Simulation summary

- sinoite (N₂OSi₂), aluminum–aluminum complex (AlSi–AlSi), charge +1, spin 3/2, about C1 symmetry, nucleus: Si with 1 O at 1.61 Å and 3 N at 1.71 to 1.74 Å, 1.74 Å from the atom with the most spin, mean of 2 alike: PBEsol on HSE06 geometries (remark: not a gapped ground state in this method; the isotropic part lacks core polarization) isotropic ²⁹Si hyperfine coupling a 6.88 MHz, axial ²⁹Si hyperfine coupling b (A∥ = a + 2b) 0.15 MHz
- 4H-CSi, scandium–oxygen complex (Sc(Si)–Oᵢ), 4H polytype, charge +1, spin 1, on the quasi-cubic site of Si, about C1 symmetry, nucleus: Si with 4 C at 1.83 to 1.88 Å, 1.83 Å from the atom with the most spin, mean of 2 alike: PBEsol on HSE06 geometries (remark: the ground state is unsure; the isotropic part lacks core polarization) isotropic ²⁹Si hyperfine coupling a 7.73 MHz, axial ²⁹Si hyperfine coupling b (A∥ = a + 2b) -0.01 MHz
- diamond cubic Si, antimony–tellurium complex (SbSi–TeSi), charge 0, spin 1/2, about C3v symmetry, nucleus: Si with 4 Si at 2.34 to 2.36 Å, 5.75 Å from the atom with the most spin, mean of 3 alike: PBEsol on HSE06 geometries (remark: the cell is far too small for this state; the isotropic part lacks core polarization) isotropic ²⁹Si hyperfine coupling a -22.4 MHz, axial ²⁹Si hyperfine coupling b (A∥ = a + 2b) -0.34 MHz
- zinc-blende GeSi, gallium–hydrogen complex (Ga(Si)–Hᵢ), an ordered alloy, charge -1, spin 1/2, about Cs symmetry, nucleus: Si with 4 Ge at 2.38 to 2.40 Å, 8.23 Å from the atom with the most spin: HSE06 (remark: this charge is never the stable one; probably depends on the cell's size; the isotropic part lacks core polarization) isotropic ²⁹Si hyperfine coupling a -20.4 MHz, axial ²⁹Si hyperfine coupling b (A∥ = a + 2b) -0.85 MHz
- β-N₄Si₃, aluminum–hafnium complex (AlSi–HfSi), charge 0, spin 1/2, about Cs symmetry, nucleus: Si with 4 N at 1.73 to 1.75 Å, 3.26 Å from the atom with the most spin, mean of 2 alike: DD-PBE0 on HSE06 geometries (remark: the isotropic part lacks core polarization) isotropic ²⁹Si hyperfine coupling a 4.42 MHz, axial ²⁹Si hyperfine coupling b (A∥ = a + 2b) -0.49 MHz
- zinc-blende AsGa (space group F4̄3m), gallium–silicon complex (GaAs–SiAs), charge 0, spin 1/2, about C1 symmetry, nucleus: Si with 4 Ga at 2.36 to 2.45 Å, part of the defect, 4.09 Å from the atom with the most spin: HSE06 (remark: sensitive to the k-mesh; the isotropic part lacks core polarization) isotropic ²⁹Si hyperfine coupling a -0.23 MHz, axial ²⁹Si hyperfine coupling b (A∥ = a + 2b) -1.25 MHz
- α-quartz O₂Si, aluminum–zirconium complex (AlSi–ZrSi), charge 0, spin 1/2, about C1 symmetry, nucleus: Si with 4 O at 1.60 to 1.62 Å, 5.45 Å from the atom with the most spin: r2SCAN on HSE06 geometries (remark: HSE06, which gave the structure, may spread the hole too far; the isotropic part lacks core polarization) isotropic ²⁹Si hyperfine coupling a 1.08 MHz, axial ²⁹Si hyperfine coupling b (A∥ = a + 2b) -0.26 MHz
- wurtzite AlN, silicon–vacancy complex (SiAl–VAl), charge -1, spin 1/2, about C1 symmetry, nucleus: Si with 4 N at 1.68 to 1.81 Å, part of the defect, 5.02 Å from the atom with the most spin: DD-PBE0 on HSE06 geometries (remark: the isotropic part lacks core polarization) isotropic ²⁹Si hyperfine coupling a -0.37 MHz, axial ²⁹Si hyperfine coupling b (A∥ = a + 2b) -0.15 MHz
- zircon-type HfO₄Si, yttrium–hydrogen complex (Y(Hf)–Hᵢ), charge +1, spin 1/2, about C1 symmetry, nucleus: Si with 4 O at 1.60 to 1.68 Å, 1.68 Å from the atom with the most spin: PBEsol on HSE06 geometries (remark: the isotropic part lacks core polarization) isotropic ²⁹Si hyperfine coupling a 14.2 MHz, axial ²⁹Si hyperfine coupling b (A∥ = a + 2b) -0.42 MHz
- zircon (O₄SiZr), oxygen divacancy (VO–VO), charge -3, spin 1/2, about C1 symmetry, nucleus: Si with 4 O at 1.59 to 1.64 Å, 3.21 Å from the atom with the most spin: HSE06 (remark: the isotropic part lacks core polarization) isotropic ²⁹Si hyperfine coupling a -18.2 MHz, axial ²⁹Si hyperfine coupling b (A∥ = a + 2b) -1.18 MHz
- c-BN, silicon–vacancy complex (SiB–VN), charge 0, spin 1, about C3v symmetry, nucleus: Si with 3 N at 1.85 Å and 3 B at 2.18 Å, part of the defect and with the most spin: DD-PBE0 on HSE06 geometries (remark: the isotropic part lacks core polarization) isotropic ²⁹Si hyperfine coupling a 55.2 MHz, axial ²⁹Si hyperfine coupling b (A∥ = a + 2b) 13.0 MHz